Calculated properties

Compound & Symmetry & System & measured & Method & Remark & Result \\
\hline
Mn2CoIn & F-43m & - & - & PBEsol & not the ground state & power reflection coefficient at 589 nm 56.51 %; n at 589 nm 2.651; n at 193 nm 1.639; absorption index k at 193 nm 1.763 \\
Nb₃Ti₃Si₂ & Pmm2 & 1 + 1 superlattice & - & PBEsol & - & power reflection coefficient at 589 nm 56.00 %; n at 589 nm 3.567; absorption index k at 589 nm 3.401; n at 193 nm 1.597; absorption index k at 193 nm 2.335 \\
TaPdPtNi & P4/nmm & 1 + 1 superlattice & - & WC & - & power reflection coefficient at 589 nm 57.18 %; n at 589 nm 5.112; absorption index k at 589 nm 3.225; n at 193 nm 1.369; absorption index k at 193 nm 2.233 \\
HfTaSi & Pnma & - & - & PBEsol & - & power reflection coefficient at 589 nm 48.54 %; n at 589 nm 3.381; n at 193 nm 1.952 \\
Au₂SrBaAs₂ & P3̄m1 & 1 + 1 superlattice & - & PBEsol & - & power reflection coefficient at 589 nm 49.54 %; n at 589 nm 3.937; absorption index k at 589 nm 2.614; n at 193 nm 1.551; absorption index k at 193 nm 1.670 \\
LiMgPdSn-type GaCoFeMn & - & 1 + 1 superlattice & - & r2SCAN & - & power reflection coefficient at 589 nm 49.04 %; n at 193 nm 1.546 \\
cubic BAs & - & - & refractive index = 3.04 (zincblende, at 908 nm) & HSE06+BSE & - & power reflection coefficient at 589 nm 29.05 %; n at 589 nm 3.338 \\
ordered AlP₀.₅Sb₀.₅ & R3̄m & - & - & rMS-RPBEl & - & power reflection coefficient at 589 nm 42.37 %; n at 589 nm 3.880; absorption index k at 589 nm 1.765; n at 193 nm 0.778; absorption index k at 193 nm 2.626 \\